| Compound | Space group | Case | measured | Theory | Result |
|---|---|---|---|---|---|
| yttrium niobate(1 0 0) surface | P2_1, No. 4 | slab thickness = 10.4 Å | - | DFT-r2SCAN | CBM depth below vacuum 3.9 eV |
| zinc blende silicon carbide(1 1 0) surface | - | H-capped slab of thickness 9.3 Å | bulk SiC (3C, F-43m): smallest direct gap = 6.0 eV (298 K) | HSE06@PBE | calculated Eg^dir 2.989 eV |